Calculated properties

At the DFT-r2SCAN level, Mg2AuGe in P4/mmm shows an Au-site Vzz of 8.51 ×10²¹ V/m² and an asymmetry parameter of the electric field gradient at Au of 0.00.
According to DFT-r2SCAN, WPd4Pt in P2/m has a Pt-site Vzz of 5.80 ×10²¹ V/m² and an asymmetry parameter of the electric field gradient at Pt of 0.55.
According to DFT-r2SCAN, TaW4Ir5 in P4/mmm has a Ta-site Vzz of -2.42 ×10²¹ V/m², a modulus of the tantalum nuclear quadrupole coupling e²Qq/h of 186 MHz and a highest Ta NQR frequency of 39.8 MHz.
According to DFT-r2SCAN, Nb2IrB2 in P4/mbm has an Ir-site Vzz of -5.84 ×10²¹ V/m² and an asymmetry parameter of the electric field gradient at Ir of 0.00.
According to DFT-r2SCAN, Ir2Cu3Zn4 in C2/m has an Ir-site Vzz of -9.75 ×10²¹ V/m², an asymmetry parameter of the electric field gradient at Ir of 0.77, a modulus of the iridium nuclear quadrupole coupling e²Qq/h of 192 MHz and a highest Ir NQR frequency of 105 MHz.
At the DFT-r2SCAN level, CrFe2Pt in I4/mmm shows a Pt-site Vzz of -18.0 ×10²¹ V/m² and an asymmetry parameter of the electric field gradient at Pt of 0.00.
According to DFT-r2SCAN, Mg2Ag2Au in C2/m has an Au-site Vzz of -11.6 ×10²¹ V/m², an asymmetry parameter of the electric field gradient at Au of 0.49, a modulus of the gold nuclear quadrupole coupling e²Qq/h of 154 MHz and a highest Au NQR frequency of 79.9 MHz.
According to DFT-r2SCAN, Sr2Ag3Au2 in C2/m has an Au-site Vzz of 22.6 ×10²¹ V/m² and an asymmetry parameter of the electric field gradient at Au of 0.39.
According to DFT-r2SCAN, Y3Pd2Au in P21/m has an Au-site Vzz of -18.3 ×10²¹ V/m², an asymmetry parameter of the electric field gradient at Au of 0.68, a modulus of the gold nuclear quadrupole coupling e²Qq/h of 243 MHz and a highest Au NQR frequency of 130 MHz.
According to DFT-r2SCAN, HgZnS2 in I-42d has a Hg-site Vzz of 5.66 ×10²¹ V/m², an asymmetry parameter of the electric field gradient at Hg of 0.00, a modulus of the mercury nuclear quadrupole coupling e²Qq/h of 53.0 MHz and a highest Hg NQR frequency of 26.5 MHz.
At the DFT-r2SCAN level, VCrPt2 in Cmmm shows a V-site Vzz of -0.35 ×10²¹ V/m², an asymmetry parameter of the electric field gradient at V of 0.74, a modulus of the vanadium nuclear quadrupole coupling e²Qq/h of 0.443 MHz, a highest V NQR frequency of 0.089 MHz and an asymmetry parameter of the electric field gradient at Cr of 0.68.
At the DFT-r2SCAN level, YHf2Pt2 in I4/mmm shows a Hf-site Vzz of 12.4 ×10²¹ V/m², a modulus of the hafnium nuclear quadrupole coupling e²Qq/h of 1009 MHz and a highest Hf NQR frequency of 216 MHz.
According to DFT-r2SCAN, Rh14IrCu in Amm2 has an Ir-site Vzz of -1.77 ×10²¹ V/m², an asymmetry parameter of the electric field gradient at Ir of 0.37, a modulus of the iridium nuclear quadrupole coupling e²Qq/h of 34.9 MHz and a highest Ir NQR frequency of 17.8 MHz.
At the r2SCAN+rVV10 level, PbOs2O2Cl6 in Immm shows an Os-site Vzz of -28.2 ×10²¹ V/m², an asymmetry parameter of the electric field gradient at Os of 0.12, a modulus of the osmium nuclear quadrupole coupling e²Qq/h of 587 MHz and a highest Os NQR frequency of 294 MHz.
According to DFT-r2SCAN, HfMnPt2 in P4/mmm has a Hf-site Vzz of 5.76 ×10²¹ V/m², a modulus of the hafnium nuclear quadrupole coupling e²Qq/h of 470 MHz and a highest Hf NQR frequency of 101 MHz.
At the DFT-r2SCAN level, Ag3IrCl6F2 in C2/m shows an Ir-site Vzz of -2.88 ×10²¹ V/m², an asymmetry parameter of the electric field gradient at Ir of 0.09, a modulus of the iridium nuclear quadrupole coupling e²Qq/h of 56.8 MHz and a highest Ir NQR frequency of 28.5 MHz.